[r2SCAN on HSE06 geometries] monoclinic ZrO2 [P21/c], native O interstitial (O_i), charge +1, spin 1/2, about C1 symmetry, nucleus: O with 3 Zr at 2.06 to 2.15 Å and 1 O at 2.32 Å, 2.32 Å from the atom with the most spin (remark: this charge is never the stable one; in a test radical the isotropic part was over 25% off the all-electron value): Fermi contact hyperfine coupling a_iso of ¹⁷O = -26.3 MHz, anisotropic ¹⁷O hyperfine coupling constant b (A∥ = a + 2b) = -18.7 MHz
[HSE06 on r2SCAN+rVV10 geometries] polar orthorhombic (Pca21) Hf0.5Zr0.5O2 with Ge on 6.25% of the cation sites, (111) film at -2% biaxial strain, one quasi-random Hf15Zr15Ge2O64 cell, uniform polarization reversal with oxygen crossing the cation planes, through Pbcm (remark: not checked against measurements): ferroelectric switching barrier = 166.0 meV per formula unit
[r2SCAN on HSE06 geometries] wurtzite GaN [P63mc], Si on Ga's site next to a vacancy of Ga, charge -1, spin 1/2, about C1 symmetry, nucleus: Ga with 4 N at 1.92 to 1.96 Å, 1.92 Å from the atom with the most spin, the lower in isotropic coupling's size of 2 such (remark: the isotropic part lacks core polarization; in a test radical the isotropic part was over 25% off the all-electron value): isotropic hf interaction constant a of ⁶⁹Ga = -102 MHz, Ga-69 dipolar hyperfine constant A_dip (A∥ = A_iso + 2A_dip) = 1.10 MHz
[scalar-relativistic r2SCAN] an isolated pair of neutral Bi atoms, lowest electronic state found, the interaction energy over the bare nuclei's repulsion (remark: not checked against measurements): screening function Φ(R = 0.45 Å) = 0.0398, screening function Φ(R = 0.5 Å) = 0.0312, screening function Φ(R = 0.6 Å) = 0.0203, screening function Φ(R = 0.7 Å) = 0.0138, screening function Φ(R = 0.8 Å) = 0.00954, screening function Φ(R = 0.9 Å) = 0.00671
[r2SCAN] HfSiO4 [I41/amd], interstitial Al, in the lowest form on its migration path (remark: not checked against measurements): algebraically smallest eigenvalue of Pij, the elastic dipole tensor, in the +3 charge state with EF at the valence-band edge (positive if the crystal expands) = 7.3 eV, intermediate principal value of the elastic dipole tensor (positive = expansive) for charge state +3, Fermi level at the VBM = 11.0 eV, largest eigenvalue of the defect force-dipole tensor at charge +3, with the Fermi level at the valence band edge (positive when the defect expands the lattice) = 19.8 eV
[r2SCAN on HSE06 geometries] ZB GaAs, H–vacancy defect pair (H_i–v_As), charge +1, spin 1/2, about Cs symmetry, nucleus: As with 4 Ga at 2.44 to 2.46 Å, 2.46 Å from the atom with the most spin (remark: this charge is never the stable one; the isotropic part lacks core polarization; in a test radical the isotropic part was over 25% off the all-electron value): A_iso(⁷⁵As) = 120 MHz, axial component T of the As-75 hyperfine tensor (A∥ = a_iso + 2T) = 22.9 MHz
[HSE06 on r2SCAN+rVV10 geometries] polar Pca2₁ orthorhombic HfO2, (111) thin film, +2% biaxial misfit strain, collective polarization reversal with O²⁻ moving across the cation layers, via space group Pbcm: theoretical band gap (at the transition state) = 5.8 eV
[rev-vdW-DF2] Sc(acac)3 adsorbed on Al/Sc-terminated Al3Sc(111), acac: acetylacetonate: d_max(Sc-O) within the adsorbate = 2.26 angstrom, d_max(C-O) within the adsorbate = 1.48 angstrom